Computed values

Compound & Space group & System & Theory & Result \\
\hline
orthorhombic GaAlInN3 & Pmm2, no. 25 & neutral missing In atom (site 2 of 2), 24-atom simulation cell & HSE06@PBE & calculated HOMO-LUMO energy gap ΔEHL 0.789 eV; total magnetic moment per cell 3 μ_B; largest local spin magnetic moment μ_spin 0.250 μ_B \\
rhombohedral Zr4C3N & R-3m, no. 166 & - & DFT-PBE & density of states within about 0.4 eV of the Fermi energy 0.171 states/eV per atom \\